Calculated properties

| Formula | System | Theory | Remark | Result |
|---|---|---|---|---|
| sapphire (alumina) | nearest-neighbor C_Al–H_i pair, charge -1, spin 1/2, about C1 symmetry, nucleus: Al with 6 O at 1.77 to 2.04 Å, 2.79 Å from the atom with the most spin | r2SCAN on HSE06 geometries | this charge is never the stable one | ²⁷Al C_Q -5.54 MHz; Voronoi atomic spin population ρ 0.009 electrons |
| perovskite SrHfO3 | (001) film at -3% biaxial strain, space group I4/mcm, pseudocubic axes a ≤ b, single domain at 0 K and fixed strain | GGA-PBEsol | not checked against measurements; its symmetry isn't settled | cross-plane relative permittivity ε_r from the D–E chord between ±1 MV/cm 30.8; field-induced polarization perpendicular to the film at 1 MV/cm 2.64 μC cm⁻²; stored energy density at an out-of-plane field of 1 MV/cm 1.32 J/cm³ |
| amorphous WO3 surface bearing 4.1 OH groups per square nanometer, a model of the native oxide on W metal | reaction HfI4 → HfI3* + I*, supercell area of 1.46 nm² | HSE06-D3(BJ)//r2SCAN+rVV10 | r2SCAN+rVV10 missed its lab check on barriers; from a constrained structure, not a true saddle; one patch of a glass that a learned potential made | reaction barrier from the adsorbed state 0.34 eV; saddle-point energy relative to the isolated reactants -1.32 eV |
| gas-phase dissociation guan → (CH3)2CHNCNCH(CH3)2 + NMe2 | parent molecule: the neutral radical of the N,N'-diisopropyl-2-dimethylamidoguanidinato ligand | r2SCAN-D4//ωB97X-D3(BJ) | not checked against measurements | bond dissociation energy at 0 K 0.67 eV |